Within HSE06, the (001) face of ScRu4Sn6 in I-42m, tetragonal (9.8 Å film) (remark: doubtful: it includes the strain energy of another functional's geometry) is found to have a surface energy per unit area of 1.64 J/m².
Within r2SCAN, the (110) face of In2PSb in I-42d, tetragonal (6.6 Å film) is found to have a valence band maximum below the vacuum level of 5.04 eV.
A W-on-Si substitution (site 1 of 3) in HP2-silicon disulfide (1 in 12) was studied in OFR2 (remark: doubtful: it includes the strain energy of another functional's geometry), where its ΔE_sub equals 2.22 eV.
The (010) face of KNaTl2O2 in Cm, monoclinic (5.3 Å film) was studied in HISS (remark: doubtful: it includes the strain energy of another functional's geometry), where its surface energy per unit area equals 0.35 J/m².
A Co-on-Pt substitution (site 1 of 3) in Pt5Al in Cmmm, orthorhombic (1 in 30) was studied in PBEsol, where its average DOS within approximately ±0.4 eV of the Fermi level equals 0.725 states/eV per atom, its spin polarisation near the Fermi level equals -6.17 %, its M_tot per cell equals 2.604 μB and its max. atomic spin moment m_s equals 1.752 μB.
Within MS0, the (010) surface of RbSnCl3 in Amm2 (7.6 Å film) (remark: doubtful: it includes the strain energy of another functional's geometry) is found to have a surface energy per unit area of 0.00 J/m².
Hf2S2SeTe in P1, triclinic was studied in optB88-vdW, where its average DOS within approximately ±0.4 eV of the Fermi level equals 0.176 states/eV per atom.
The (11-20) surface of MgYAu2Zn2 in P-3m1 (6.7 Å film) was studied in HSEsol, where its workfunction equals 4.17 eV.
Within WC, MgRh2Ni in I-4m2, tetragonal is found to have an average DOS within approximately ±0.4 eV of the Fermi level of 1.095 states/eV per atom.
Within PBEsol, ZnCdAs2O7 in P1, triclinic is found to have an atomic volume of 12.7 Å3/atom.
Within HSE06+D3(BJ), HfTi2Te6 in P-31c, trigonal (remark: doubtful: it includes the strain energy of another functional's geometry) is found to have a ΔE_f of -0.84 eV atom⁻¹.
Within LDA, Nb substituting for Hf (6-fold site) in Hf2TaS5Te in P3m1 (1 in 8) is found to have an average DOS within approximately ±0.4 eV of the Fermi level of 0.420 states/eV per atom.
Within rMS-RPBEl, Ba2MgZn3Si4 in P-4m2, tetragonal (remark: doubtful: it includes the strain energy of another functional's geometry) is found to have a ΔE_f of -0.23 eV atom⁻¹.
A neutral Zn vacancy (next to 2 Ni and 8 Zn) in YNiZn11 in P-1 (26-atom cell, from the pure elements) was studied in HSE06 (remark: doubtful: it includes the strain energy of another functional's geometry), where its defect formation enthalpy ΔH_f equals 1.15 eV.
S substituting for O (site 1 of 3) in Rb2NaMnO4 in P21/m (1 in 16) was studied in PBEsol (remark: doubtful), where its computed widest band gap in the vicinity of the Fermi level equals 1.095 eV.
Within MACE-MPA-0 (machine-learned potential), Zr5Fe4Co in P4/mmm, tetragonal is found to have a Hill-averaged shear modulus G_H of 50.09 GPa, a polycrystalline Young's modulus (Hill) of 133.1 GPa, an elastic tensor component C11 of 232.0 GPa, an elastic tensor component C12 of 81.08 GPa, an elastic tensor component C13 of 79.10 GPa and an elastic tensor component C33 of 219.6 GPa.
Mg2Pb3S3Se2 in R3m was studied in AM05 (remark: doubtful: it includes the strain energy of another functional's geometry), where its ΔE_f equals -0.85 eV atom⁻¹.
Within HSE06, an As-on-Sb substitution (next to 1 Co, 1 Rh and 2 Sb) in RhCo3Sb12 in R-3, rhombohedral (1 in 24) is found to have a computed widest band gap in the vicinity of the Fermi level of 0.406 eV and a computed energy separation between the highest filled and lowest empty states of 0.406 eV.
A neutral Al vacancy in LaAl2Si2 in I4/mmm (45-atom cell, from the pure elements) was studied in MACE-MPA-0 (machine-learned potential), where its defect formation enthalpy ΔH_f equals 0.01 eV.
Within PBEsol, the (11-20) surface of LiSnBr3 in R3c (3.6 Å film) is found to have a surface energy per unit area of 0.14 J/m².
A neutral vacancy on the In sublattice in InGaB2N4 in I-42m, tetragonal (32-atom cell, from the pure elements) was studied in r2SCAN, where its defect formation enthalpy ΔH_f equals 3.17 eV.
Au4AgSn in C2/m, monoclinic was studied in SevenNet-0 (machine-learned potential) (remark: without LO-TO splitting), where its ω_max(Γ) equals 125 cm⁻¹.
Within HSE06, the (100) surface of In5P4As in I-4 (18.7 Å film) is found to have a computed minimum vertical band gap of 1.625 eV.
Within optB88-vdW, SrMn2F6 in P-31m, trigonal is found to have a computed electronic band gap of 2.18 eV.
Within LDA, the (010) surface of CuTiGe in Pnma (3.8 Å film) (remark: doubtful: it includes the strain energy of another functional's geometry) is found to have a surface energy per unit area of 1.93 J/m².
The (010) face of FeCo6Ga5 in Cmmm, orthorhombic (18.1 Å film) was studied in HSE06 (remark: doubtful: the cells may be in different spin or electronic states, so their differences needn't come from the stated change), where its average DOS within approximately ±0.2 eV of the Fermi level equals 0.252 states/eV per atom, its spin polarisation near the Fermi level equals -5.59 % and its max. atomic spin moment m_s equals 3.270 μB.
Within r2SCAN, a Be-on-Al substitution (site 3 of 4) in Al4PAs3 in Pmn21, orthorhombic (1 in 16) is found to have a ΔE_sub of 1.78 eV.
ScAgZrSe4 in Imma, orthorhombic was studied in LDA, where its computed energy separation between the highest filled and lowest empty states equals 0.081 eV.
Within optB88-vdW, a Nb-on-Ti substitution in ZrTiSi2O8 in Cm, monoclinic (1 in 4) (remark: doubtful: it includes the strain energy of another functional's geometry) is found to have a ΔE_sub of 2.08 eV.
The (100) face of In4SbSe3 in I4/mmm, tetragonal (8.8 Å film) was studied in LDA (remark: doubtful: it includes the strain energy of another functional's geometry), where its surface energy per unit area equals 0.47 J/m².
Within HSE06, the (110) face of body-centered tetragonal gallium (9.9 Å film) (remark: doubtful: it includes the strain energy of another functional's geometry) is found to have a surface energy per unit area of 0.60 J/m². In the lab, Ga (Cmce) shows a mean surface energy of 0.77 J/m² (293 K).
Fe2PtNi in I-4m2, tetragonal was studied in HSE06, where its net magnetization equals 1.94 Bohr magnetons per atom.